First-principles data

crystal; space group; theory; lowest zone-center optical phonon frequency (negative if imaginary) [cm-1]
InPd5La4; P4/mmm, #123; DFT (PBEsol); 23.63
V2CaO6; P-31m, #162; MACE-MPA-0 (machine-learned potential); -200.3
SrCs2F4; I4/mmm, #139; SevenNet-l3i5 (machine-learned potential); 28.61
PtNb2; P4/nmm, #129; DFT (PBEsol); 72.15